{"formula": "monoclinic hafnium dioxide", "sg": "P2_1/c", "case": "Hf vacancy defect, charge +1, spin 1/2, about C1 symmetry, nucleus: Hf with 7 O at 2.04 to 2.22 Å, 2.22 Å from the atom with the most spin", "xc": "PBEsol on HSE06 geometries", "remark": "a lower, rearranged state exists; the state is in doubt; the isotropic part lacks core polarization", "isotropic component of the ¹⁷⁷Hf hyperfine tensor [MHz]": -9.46, "axial hyperfine constant b of hafnium-177 with A∥ = a + 2b [MHz]": -0.46}